DFT results

1. Sr4SnPbO8 (C2/m, no. 12): DFT-r2SCAN effective mass of electrons 0.52 m₀
2. Ca3SbIBr2 (P4/mmm, no. 123): DFT-PBEsol effective mass of electrons 0.31 m₀
3. vacancy-ordered double perovskite Cs2ZrBr6 (Fm-3m, no. 225): mTASK (remark: doubtful) effective mass of electrons 2.22 m₀
4. NaAlSnO4 (I-4, no. 82): DFT-HSE06 effective mass of electrons 0.46 m₀
5. YSc2AlN4 (R3m, no. 160): EV93 effective mass of electrons 0.29 m₀
6. ThOHBr (R-3m, no. 166): HSE06+D3(BJ) effective mass of electrons 1.75 m₀
7. HfPb2GeO8 (Imm2, no. 44): DFT-PBEsol (remark: doubtful: the gap is so narrow that the bands may be inverted) effective mass of electrons 0.16 m₀
8. Ga4P2AsSb (P-4m2, no. 115): mBJ effective mass of electrons 0.15 m₀
9. Li2CdSnTe4 (I-4, no. 82): DFT-PBEsol effective mass of electrons 0.41 m₀
10. Ti2Os3P2 (R3m, no. 160): TASK effective mass of electrons 0.79 m₀
11. BeInAlTe4 (I-4, no. 82): DFT-r2SCAN effective mass of electrons 0.29 m₀
12. AgMgVSO3 (P1, no. 1): DFT-r2SCAN effective mass of electrons 2.60 m₀
13. In3AlSbAs3 (Pmm2, no. 25): DFT-HSE06 effective mass of electrons 0.05 m₀
14. Zn4SSeTe2 (Cm, no. 8): DFT-r2SCAN effective mass of electrons 0.15 m₀
15. As4O2S2TeSe (Cm, no. 8): r2SCAN+D3(BJ) effective mass of electrons 0.35 m₀
16. MgGa2PbN4 (I-42m, no. 121): TM effective mass of electrons 0.09 m₀